Computed values

According to transition-state theory on ωB97M-V//r2SCAN+rVV10, the reaction Ru(CO)3(dmbd·H)* + H2 → RuH(CO)3(dmbd·H)* + H* (with that H on an atom that held the fragment) on methylated amorphous SiO2 (a model of SiOCH), with 2.8 Si-CH3 and 1.4 OH per nm², carrying the product of O-H* + Ru(dmbd)(CO)3 → O-Ru(CO)3(dmbd·H)* (1.45 nm² supercell, gas pressure 10 Pa) (remark: not checked against measurements; one patch of a glass that a learned potential made; the product can fall back, so it assumes a further step that takes 1 s; the slab may have a lower form; with estimated vibrations) has a log10 of the net rate per site in s⁻¹ at 150 °C, for this reaction in the absence of competing ones of -15.4, a log10 of the net rate per site in s⁻¹ at 250 °C, for this reaction in the absence of competing ones of -14.4, a log10 of the net rate per site in s⁻¹ at 350 °C, for this reaction in the absence of competing ones of -13.7 and a log10 of the net rate per site in s⁻¹ at 450 °C, for this reaction in the absence of competing ones of -13.3.
At the r2SCAN molecular dynamics level, the Si recoil in cubic silicon (space group Fd$\bar{3}$m, cubic) (struck atom bonded to 4 Si, 24.8 eV transferred, single event, 144 atoms per cell, 0 K, initial momentum along [0.33 0.32 1], 30° off the direction to a bonded atom, Si lying 2.0 Å downrange at a lateral offset of 1.2 Å) shows a ΔE$_{pot}$ at 37.28 fs (relative to the pristine crystal) of 12.09 eV, a ΔE$_{pot}$ at 54.95 fs (relative to the pristine crystal) of 15.93 eV and a ΔE$_{pot}$ at 84.78 fs (relative to the pristine crystal) of 20.42 eV.
At the DFT-LDA level, Pca2₁ ZrO$_{2}$ with 3.12% Ca on cation sites, compensated by vacancies on 1.56% of O sites ((001)-oriented film at +3% epitaxial strain, biaxial, one Zr$_{31}$CaO$_{63}$ special quasirandom structure, uniform switching through the Pbcm phase, oxygen ions passing through the cation planes) (remark: not checked against measurements) shows an energy barrier for polarization reversal of 126.8 meV per formula unit, a ΔE(reversed − initial), same dopant site occupancy of 0.0 meV per formula unit and a half the switched polarization along c of 67.8 μC cm⁻².
According to PBEsol on rescaled r2SCAN geometries, vacancy-trapped nitrogen in cubic vanadium (space group Im$\bar{3}$m, cubic) (equilibrated vacancies, P_NH$_{3}$ = P_H$_{2}$ = 1 bar, provided no compound phase forms) (remark: not checked against measurements; run without spin, though r2SCAN would give the crystal moments; a site further from the vacancy may bind it more) has a common logarithm of the equilibrium N-to-host atom ratio in solid solution at 100 °C of -2.5.
According to PBE0-D3(BJ)//ωB97X-D3(BJ), the gas-phase dissociative electron attachment e⁻ + TiCl3(OEt) → TiCl2(OEt)⁻ + Cl (remark: not checked against measurements) has a thermochemical threshold E$_{th}$(0 K) of 2.67 eV.
At the DFT (r2SCAN) level, C on O's site next to interstitial H in α-Al2O3 (space group R-3c) (charge -1, C1 symmetry, atom: the defect's H, with 1 C and 1 Al as neighbours) shows a highest local vibrational mode (LVM) frequency with only this atom allowed to move of 3101 cm⁻¹, an Einstein wavenumber along the intermediate principal axis (all other atoms fixed) of 1142 cm⁻¹ and a lowest vibrational wavenumber from the single-atom partial Hessian (all other atoms frozen) of 827 cm⁻¹.
At the DFT (r2SCAN) level, bare, step-free C11b MoSi$_{2}$(101) surface with Si as the terminating layer (as-cut d$_{12}$ = 0.99 Å, second layer (Mo), 1x1 surface unit cell) shows a top interlayer relaxation Δd$_{12}$ (negative = contraction) of -9.7 %.
At the PBEsol (partly with r2SCAN force constants) + T-matrix and Boltzmann transport level, interstitial W in zinc-blende GeSi (space group F-43m) (ordered model, neutral, 1e20 defects/cm³) (remark: the same calculation in r2SCAN missed its lab check; from a small supercell, whose images affect the defect strongly; the real, disordered material conducts heat much less well; the force constants are rough) shows a 200 K lattice thermal conductivity of 42.5 W/(m K), a 400 K lattice thermal conductivity of 25.5 W/(m K) and a 600 K lattice thermal conductivity of 19.4 W/(m K).
At the RPBE-D3(0) on r2SCAN+rVV10 geometries level, one H2S molecule on free-standing graphene with a six-atom hole (one ring) whose 6 rim atoms are replaced by N (remark: r2SCAN+rVV10 missed its lab check on the few such cases measured; the molecule can also react with the sheet) shows an adsorption energy (in its physisorption well on the way in, negative if bound) of -0.440 eV and an adsorption energy (in its physisorption well on the way out, negative if bound) of -0.370 eV.
At the LAK on r2SCAN geometries level, a Ga atom (neighbours O at 1.82, 1.84, 1.88 and 1.89 Å; nearest metal Zn at 3.05 Å; 2.28 Å from the defect) at interstitial H (charge +1; as a hydroxyl; nearest metals Ga at 2.3 Å, Zn at 2.6 Å, Ga at 2.7 Å, Zn at 2.9 Å and Zn at 3.1 Å) in amorphous Ga-Zn-O with Ga:Zn = 1:5 (remark: such values missed their lab check; a learned potential made the glass) shows a ⁷¹Ga NMR quadrupolar coupling parameter C_Q of 17.8 MHz and a quadrupole asymmetry parameter η of 0.43.
According to DFT (r2SCAN), In on Ga's site at the I1 stacking fault on (0001) in GaN (space group P63mc) (charge 0) (remark: not checked against measurements) has a segregation energy at the site closest to the fault plane (negative = bound) of -0.003 eV and a change in fault energy per 1% of sites, estimated for a dilute random solid solution of 0.4 mJ/m².
According to transition-state theory on optB88-vdW//r2SCAN+rVV10, (1,3-cyclohexadiene)(p-cymene)ruthenium adsorbed on Cu2O(100) with 5.6 bridging OH per nm² (a model of copper's native oxide) (1.43 nm² cell) (remark: not checked against measurements; crowded by its periodic images) has a molecular desorption activation energy from the local Arrhenius slope at 250 °C of 1.24 eV, a 150 °C rate constant for desorption as the intact molecule, as log10(k/s⁻¹) of 3.4, a 250 °C rate constant for desorption as the intact molecule, as log10(k/s⁻¹) of 6.3, a 350 °C rate constant for desorption as the intact molecule, as log10(k/s⁻¹) of 8.2 and a 450 °C rate constant for desorption as the intact molecule, as log10(k/s⁻¹) of 9.5.
According to DFT (r2SCAN), a Ga atom (neighbours O at 1.81, 1.83, 1.84 and 1.86 Å; nearest metal Zn at 3.03 Å) in underdense amorphous InGaZnO$_{4}$ of density 5.53 g/cm³ (sample 1, generated by quenching, no defect introduced) (remark: not checked against measurements; a learned potential made the glass) has a Ga 1s binding energy shift in the initial-state approximation, relative to the Ga mean in the pristine film of -0.69 eV.
According to r2SCAN+rVV10, SnSe$_{2}$ on ZrSe$_{2}$ (antiparallel heterobilayer, AbC AcB stacking) (registry given bottom first, anions in caps, strained to a shared lattice constant a) (remark: not checked against measurements) has a VBM at Γ relative to the vacuum level above of -5.982 eV, a layer-projected weight of the valence band maximum (VBM) on layer 1 from the bottom of 99 %, a layer-projected weight of the valence band maximum (VBM) on layer 2 from the bottom of 1 %, an E$_{CBM}$ at M w.r.t. the vacuum above the top surface of -5.234 eV, a CBM weight on layer 1 from the bottom of 2 % and a CBM weight on layer 2 from the bottom of 98 %.
At the HSE06 on r2SCAN geometries level, an H atom (of a hydroxyl; nearest O at 0.989 and 1.83 Å; its O has Zn at 1.99 Å (which has 4 O), Zn at 2.13 Å (4 O), In at 2.29 Å (6 O)) at interstitial H (charge +1; as a hydroxyl; nearest metals Zn at 2.5 Å, Zn at 2.5 Å, In at 2.7 Å, In at 2.9 Å and Zn at 3.1 Å) in amorphous In-Zn oxide (In:Zn = 1:2) (remark: such values missed their lab check, which had only other elements; a learned potential made the glass; includes a lasting rearrangement of the glass) shows a NQCC C_Q for ²H of 0.224 MHz and a quadrupole asymmetry parameter η of 0.05.
According to LAK on r2SCAN geometries, a Ga atom (neighbours O at 1.82, 1.86 and 1.94 Å; nearest metal Zn at 2.96 Å; 1.9 Å from the defect) with the most spin in its sphere at an O vacancy (charge +1; the missing O was bonded to 2 Ga and 1 Zn; nearest metals Ga at 1.9 Å, Zn at 2.0 Å, Ga at 2.2 Å, Ga at 3.2 Å and Ga at 3.5 Å) in amorphous Ga-Zn oxide (Ga:Zn = 2:1) (remark: a learned potential made the glass; this form is never the stable one in HSE06) has a N$_{s}$↑ − N$_{s}$↓ in the atom's PAW sphere of 0.144 electrons, a n$_{p}$↑ − n$_{p}$↓ within the atomic PAW sphere of 0.122 electrons and a d spin density integrated over the atom's PAW sphere of 0.003 electrons.
At the PBE0-D3(BJ)//ωB97X-D3(BJ) level, the gas-phase protolysis Ga(C2H5)3 + CH3OH → Ga(C2H5)2(CH3O) + C2H6 (remark: the same calculation in ωB97M-V missed its lab check on activation energies) shows an activation enthalpy ΔH‡ at 298 K for the singlet pathway from isolated reactants of 22.8 kJ mol⁻¹.
According to DFT-LDA, Pca2₁ HfO$_{2}$ with 3.12% Be on cation sites, compensated by vacancies on 1.56% of O sites (film orientation (001), biaxial strain 0%, alloy model: one Hf$_{31}$BeO$_{63}$ SQS, domain state: single, tensor axes: 1 = long axis, 3 = P direction from the fluorite reference) (remark: not checked against measurements) has a C44 of 90 GPa, a C55 of 91 GPa and a C66 of 131 GPa.
At the PBEsol ΔSCF on r2SCAN+rVV10 geometries level, an I atom (bonded to 3 Ru of the surface; one of 3 alike) of reacted SiI4 (split into ISi (on O and Ru) and 3 × I (on Ru)) on 0.25 ML O(hcp)/Ru(0001)-(2×2) (at a coverage of 0.99/nm²) (remark: its lab check passed, but had no case like this; other products may be lower) shows a BE(I 3d5/2) relative to the Fermi edge with single-line experimental calibration of 619.78 eV.
According to binary-encounter-Bethe (BEB) theory on Hartree-Fock orbitals with an ωB97M-V threshold, gaseous SiH3Cl (name: chlorosilane) (remark: not checked against measurements) has an electron-impact TICS at 12 eV of 0.0841 Å², an electron-impact TICS at 15 eV of 0.882 Å², an electron-impact TICS at 20 eV of 2.83 Å², an electron-impact TICS at 30 eV of 5.42 Å², an electron-impact TICS at 50 eV of 7.25 Å² and an electron-impact TICS at 70 eV of 7.46 Å².
At the ωB97X-D3(BJ) level, gaseous HfCl3(NHtBu)⁻ (doublet, anion of: (tert-butylamido)trichlorohafnium) shows a Hirshfeld spin population on the tert-butylamido ligand of 0.06.
According to DFT (r2SCAN), an N vacancy near the interface of SiO$_{2}$ on the polar faces of GaN (d = 3.9 Å from interface 1 into GaN, (0001) Ga-face of GaN abutting SiO$_{2}$, NN: 4 Ga) (remark: one site in one model; one charge is only metastable; not converged with the cell's size; the same calculation in HSE06 missed its lab check) has a (+3/+1) charge transition level above the VBM of GaN of -0.02 eV.
At the transition-state theory with Eckart tunneling on ωB97M-V//ωB97X-D3(BJ) level, the gas-phase protolysis RhCp(CO)2 + N2H4 → Rh(NH2NH)(CO)2 + CpH (remark: this method missed its lab check on rates) shows a base-10 logarithm of the high-pressure-limit probability of reaction per collision at 100 °C of -23.3, a base-10 logarithm of the high-pressure-limit probability of reaction per collision at 200 °C of -19.5, a base-10 logarithm of the high-pressure-limit probability of reaction per collision at 300 °C of -17.0 and a base-10 logarithm of the high-pressure-limit probability of reaction per collision at 400 °C of -15.3.
According to HSE06 (relaxed in HSE06), O interstitial in amorphous In-Ga-Zn-O (In:Ga:Zn = 1:1:2) (site whose relaxed q = 0 state is a peroxy group, bonds in Å: first O to Ga 1.93 and In 2.19, second O to In 2.07 and Zn 2.20) (remark: a learned potential made the glass; not checked against measurements, and a related check on crystals missed; one site in one model) has a correlation energy U of -0.48 eV.
At the RPBE//rev-vdW-DF2 level, CH3C(CH2)(CH3)NH2 adsorbed on Rh(111) (remark: the same calculation in rev-vdW-DF2 missed its lab check) shows an E$_{form}$ (ref. CH$_{4}$(g), NH$_{3}$(g), H$_{2}$(g)) of 3.66 eV.
At the a collision-limit estimate on r2SCAN-D4//PBE0-D3(BJ) level, the gas-phase reaction Mg(iPr-fmd)2 → Mg(iPr-fmd) + iPr-fmd (iPr-fmd: N,N'-diisopropylformamidinato) (remark: not checked against measurements) shows a log10 of the upper-bound first-order rate constant (s⁻¹) in the high-pressure limit at 200 °C of -25.3, a log10 of the upper-bound first-order rate constant (s⁻¹) in the high-pressure limit at 300 °C of -17.1 and a log10 of the upper-bound first-order rate constant (s⁻¹) in the high-pressure limit at 400 °C of -11.4.
At the rev-vdW-DF2//r2SCAN+rVV10 level, the reaction F(g) → F(surface) on F adsorbed on clean Al(100), coverage 0.8 nm⁻² (1.27 nm² surface cell) (remark: r2SCAN+rVV10 missed its lab check) shows a mean differential reaction energy over the range from zero to this coverage of -5.37 eV.
At the r2SCAN+rVV10 level, W(CO)$_{6}$ on fluorinated monoclinic ZrO$_{2}$($\bar{1}$11) with 18.0 F/nm² (non-dissociative adsorption, θ = 0.75 nm⁻²) (remark: the surface is metastable, as it has a lower form; a bond of the surface opens) shows a d$_{min}$(O_ads-Zr_surf) of 2.48 Å, a largest change in W–C bond distance upon adsorption of -0.054 Å and a largest change in C–O bond distance upon adsorption of 0.021 Å.
At the r2SCAN with HSE06 band edges level, aluminum-site palladium (PdAl) in aluminum nitride (remark: less sure for a partly filled d or f shell; the host's gap may be too narrow) shows a trap level E$_{t}$ − E$_{v}$ (-1/-2) of 3.75 eV and a trap depth E$_{c}$ − E$_{t}$ (-1/-2) of 1.85 eV.
At the PBEsol + Landauer transport level, the O-doped Σ11(113)[1$\bar{1}$0] symmetric tilt grain boundary in bcc Mo (interstitial segregant, 3.04 atoms/nm² of boundary) (remark: the same calculation in r2SCAN missed its lab check on pure metals' clean boundaries; may not be converged) shows a solute-induced increase in specific grain boundary resistance of 0.199 fΩ m², an area-normalized resistance of 1.02 fΩ m², a mean electron reflectivity of 56.1 % and an area-normalized Landauer conductance of 0.5522 ×10¹⁵ S/m².
According to harmonic transition-state theory on RPBE//rev-vdW-DF2, *AlH$_{3}$ → *AlH$_{2}$ + *H on RuAl(100) (Al-terminated) has a log10 k$_{f}$(200 °C) in s⁻¹ of 5.3, a log10 k$_{f}$(300 °C) in s⁻¹ of 6.6, a log10 k$_{f}$(400 °C) in s⁻¹ of 7.6, a log10 of the backward rate constant in site⁻¹ s⁻¹ at 300 °C and unit coverages of 8.7 and a log10 of the reactive sticking coefficient at 300 °C of 0.0.
At the DFT-LDA level, Zr-doped wurtzite Al$_{0.75}$Sc$_{0.25}$N with Zr on 6.25% of cation sites and charge-compensating vacancies on 2.08% of cation sites (cell and ions relaxed to zero stress, single Al$_{32}$Sc$_{12}$Zr$_{3}$N$_{48}$ SQS cell) shows a static relative permittivity ε$_{r}$ normal to c at constant strain of 10.03 and an ε$_{zz}$ (static, z ∥ c) at constant strain of 15.94.